Computed values

Within rev-vdW-DF2, the bond-breaking step that turns adsorbed SiH$_2$Cl$_2$ into adsorbed SiH$_2$Cl plus chlorine adatom on Si/Ti-terminated Ti$_5$Si$_3$(0001) (remark: not checked against measurements; the program warned about an electronic state) is found to have an energy of reaction with all species adsorbed separately of -1.69 eV.
The reaction pyrrole → C4H4N* + H* (by C-H scission, on the surface's metal atoms) on bare TiN(100) (1.16 nm² cell) was studied in r²SCAN+rVV10 (remark: not checked against measurements), where its reaction energy from the separated reactants to the adsorbed products equals -0.11 eV.